Simulation summary

Q: What does HSE06 give for a (0001) surface slab of MnAu3 (thickness ≈ 9 Å) (remark: not the ground state)?
A: The calculated band gap is 0.00 eV.

Task: estimate the PBEsol+DMFT result for a (101) surface slab of Mn2Co4Ga2C (ca. 8 Å thick, in the ordered crystal's own setting, outermost Co sites occupied by Fe).
Answer: calculated band gap 0.00 eV

Task: estimate the LDA result for a two-dimensional (2D) nanosheet of Hf2SnS6 (space group P-31m, trigonal) (2 layers thick).
Answer: calculated band gap 0.65 eV

Task: estimate the r2SCAN result for SrCa3Sc2Ag8Ge6 (space group Fmm2, orthorhombic).
Answer: calculated band gap 0.00 eV